We ran GGA-PBEsol on Se_O (site 5 of 6) in bismuth tetratitanate (Bi2Ti4O11) (P-1) (1 of 22 replaced) and found that its substitution energy is 5.06 eV. We ran LDA on Ti_Ta in TaWMoP3 (R3) (1 of 4 replaced) (remark: doubtful: it includes the strain energy of another functional's geometry) and found that its substitution energy is -0.75 eV. When Cd_Al (site 1 of 3) in PtCuAl6 (Pmmm) (1 of 24 replaced) is calculated with r2SCAN+D3(BJ)+SOC (remark: doubtful), the substitution energy is 0.83 eV. We ran GGA-PBEsol on Zn_Mg in Ca2MgPt4Al3 (P-4m2) (1 of 4 replaced) and found that its substitution energy is 0.09 eV. When Ag_Zn in SrZn2 (P6/mmm) (1 of 24 replaced) is calculated with r2SCAN+rVV10, the substitution energy is -0.01 eV. We ran r2SCAN+SOC on Se_N (site 6 of 6) in HfZr4TiN6 (P4mm) (1 of 24 replaced) (remark: doubtful: it includes the strain energy of another functional's geometry) and found that its substitution energy is 4.83 eV. When Pd substituting for Au in Ba2AuAg3Sn4 (P-4m2) (1 in 4) is calculated with r²SCAN (remark: doubtful), the substitution energy is -0.29 eV. When Ga_In in ScInMn2O6 (R3) (1 of 4 replaced) is calculated with GAM (remark: doubtful: it includes the strain energy of another functional's geometry), the substitution energy is -0.42 eV. We ran HSE06 on Se_As (site 6 of 6) in GaAlBAs3 (Pm) (1 of 24 replaced) and found that its substitution energy is 1.16 eV. When Zn_Ga in Ba2Pt5Ga4 (Fmmm) (1 of 12 replaced) is calculated with HSE06, the substitution energy is 0.38 eV. When Bi_V in a sheet of HfVS2Se2 (1 of 6 replaced) is calculated with HSE06, the substitution energy is 2.79 eV. When P substituting for C (site 1 of 2) in Nb2VCN2 (Pm) (1 in 4) is calculated with r²SCAN, the substitution energy is 0.53 eV. We ran AM05 on Re_Pt (next to 3 Pt and 3 Te) in mitrofanovite Pt3Te4 (1 of 12 replaced) (remark: doubtful: it includes the strain energy of another functional's geometry) and found that its substitution energy is 2.39 eV. When Li_In in TiAl3-type Pd3In (1 of 8 replaced) is calculated with GGA-PBEsol (remark: doubtful), the substitution energy is 1.27 eV. We ran r²SCAN on In_V in zircon-type lanthanum orthovanadate (1 of 6 replaced) and found that its substitution energy is 9.77 eV. When S_O (site 5 of 7) in LaTi3O7 (P21/m) (1 of 28 replaced) is calculated with GGA-PBEsol, the substitution energy is 3.73 eV. When Zn_Al in Rh2O3(II)-type aluminium oxide (1 of 16 replaced) is calculated with PET-OMat-S (machine-learned potential) (remark: doubtful: the cell isn't fully relaxed), the substitution energy is 4.91 eV. We ran WC on Al_Ge in Sc10Ge3Te3 (P31m) (1 of 9 replaced) (remark: doubtful: it includes the strain energy of another functional's geometry) and found that its substitution energy is 1.27 eV. When Cu_Si in Ir2Si (Pnma) (1 of 8 replaced) is calculated with HSE06 (remark: doubtful: it includes the strain energy of another functional's geometry), the substitution energy is 2.62 eV. When Al_Ge in Mn3GeC (R-3m) (1 of 7 replaced) is calculated with r²SCAN, the substitution energy is -0.46 eV. We ran r2SCAN+SOC on Zr substituting for La (site 1 of 2) in La6PtSe5 (C2/m) (1 in 18) (remark: doubtful: it includes the strain energy of another functional's geometry) and found that its substitution energy is 2.05 eV. When Ti_Zr (8-fold site) in Zr5MnSb3 (P63/mcm) (1 of 20 replaced) is calculated with GGA-PBEsol, the substitution energy is 0.31 eV. We ran WC on Zn_Sn (site 1 of 2) in AuAg12Sn3 (Amm2) (1 of 6 replaced) (remark: doubtful: it includes the strain energy of another functional's geometry) and found that its substitution energy is 0.02 eV. We ran HSE06 on Ta substituting for Hf (next to 9 Hf, 1 Mo and 4 Pd) in Hf4MoPd (P4/mmm) (1 in 16) (remark: doubtful: it includes the strain energy of another functional's geometry) and found that its substitution energy is 0.44 eV. We ran HSE06 on W_Ti (site 2 of 2) in Ti3NbGe8 (C222) (1 of 6 replaced) (remark: doubtful: it includes the strain energy of another functional's geometry) and found that its substitution energy is 1.94 eV. We ran optB88-vdW on Zr_Ta in TaW7 (Pm-3) (1 of 8 replaced) (remark: doubtful: it includes the strain energy of another functional's geometry) and found that its substitution energy is 1.02 eV. When Cu substituting for Ag (8-fold site) in SrAg4Zn (P-6m2) (1 in 24) is calculated with r2SCAN+rVV10, the substitution energy is 0.25 eV. When Ge_P (6-fold site) in Ca3Al2P4 (C2/c) (1 of 16 replaced) is calculated with r²SCAN, the substitution energy is 2.56 eV. We ran r²SCAN on Cu_Cd (site 1 of 2) in MgCd2Zn3O6 (Pm) (1 of 4 replaced) and found that its substitution energy is 1.30 eV. When Pd substituting for W in WRh3 (P63/mmc) (1 in 6) is calculated with GGA-PBEsol, the substitution energy is 1.54 eV. When La_Ba in cubic perovskite BaMoO3 (1 of 8 replaced) is calculated with r²SCAN (remark: doubtful), the substitution energy is -0.19 eV. We ran r2SCAN+D3(BJ)+SOC on Zr_La in LaRh2Cu4 (I4/mmm) (1 of 4 replaced) and found that its substitution energy is 0.50 eV.